Simulation summary

Compound, Space group, Case, Method, "Shortest Bi–Te separation, defect charge +3 [angstrom]", "Distance of the Bi atom from the lattice site, charge +3 [angstrom]", "Shortest Bi–Mg separation, defect charge +2 [angstrom]", "Distance of the Bi atom from the lattice site, charge +2 [angstrom]", "Shortest Bi–Mg separation, defect charge +1 [angstrom]", "Distance of the Bi atom from the lattice site, charge +1 [angstrom]"
ordered Mg0.75Cd0.25Te, #215, "Bi on the Te site, an ordered alloy", HSE06, 2.95, 1.53, 2.94, 1.02, 2.91, 0.18